With r2SCAN meta-GGA, we obtain for monoclinic Ti2NbCo4Al5 [Pm, monoclinic] a formation energy per atom of -0.3 eV/atom. With DFT-LDA, we obtain for Ga4Al2P3As3 [Cm] a formation energy per atom of -0.4 eV/atom. Calculations on NiAs-type nickel bismuthide [P6_3/mmc, hexagonal] with PET-OMat-S (machine-learned potential) yield a formation energy per atom of 0.0 eV/atom. Experimentally, it has a formation enthalpy of -7.8 kJ/mol. With DFT (PBE), we obtain for trigonal MgCdSSe [P3m1, trigonal] a formation energy per atom of -1.0 eV/atom. Calculations on Hf5Se6Te4 [P3m1] with PBE+D3(BJ) yield a formation energy per atom of -1.1 eV/atom. With SevenNet-l3i5 (machine-learned potential), we obtain for villiaumite (sodium fluoride) a formation energy per atom of -2.8 eV/atom. As measured, it has a formation enthalpy of -2.982 eV/atom (298 K). Calculations on monoclinic Ge3SnSi2N8 [Pm, monoclinic] with DFT (PBEsol) (remark: doubtful) yield a formation energy per atom of -0.4 eV/atom. Calculations on Li6CdCl8 [Fm-3m] with PBE+D3(BJ) (remark: doubtful: it includes the strain energy of another functional's geometry) yield a formation energy per atom of -1.8 eV/atom.